At the EAM (force field) level, Ti2Al7 (space group Fmmm) shows a bulk modulus B of 62 GPa.
According to DFT-PBEsol, Sr3PbO4 (space group Pm-3m) (on the lattice of Sr3CaO4) has a bulk modulus B of 120 GPa.
At the DFT-PBEsol level, Ba2Mg2AsSbF2 (space group P4mm) shows a bulk modulus B of 45 GPa.
At the SevenNet-l3i5 (machine-learned potential) level, LaZrC2 (space group R-3m) shows a bulk modulus B of 159 GPa.
According to r²SCAN+rVV10, TaPtS3Se (space group P3m1) has a bulk modulus B of 46 GPa.
At the DFT-PBEsol level, YGe3 (space group Cmcm) shows a bulk modulus B of 83 GPa.
According to DFT-HSE06, Ca4AsSe2Cl (space group I4/mmm) has a bulk modulus B of 44 GPa.
At the PET-OMat-S+D3(BJ) (machine-learned potential) level, GaS2 (space group P-1) (remark: doubtful: it relaxed to a cell whose proportions differ from the given one's by over 8%) shows a bulk modulus B of 27 GPa.
At the PET-MAD-S 1.6 (machine-learned potential) level, CuCd2GaTe4 (space group I-42m) shows a bulk modulus B of 44 GPa.
At the PET-OMAD-S+D3(BJ) (machine-learned potential) level, Mg3SSe2 (space group P3m1) shows a bulk modulus B of 52 GPa.
According to DFT-PBEsol, TiCo6Ge6 (space group P6/mmm) has a bulk modulus B of 194 GPa.
According to MACE-MPA-0 (machine-learned potential), Hf2VRu (space group P4/mmm) (on the lattice of Hf2TaRu) has a bulk modulus B of 105 GPa.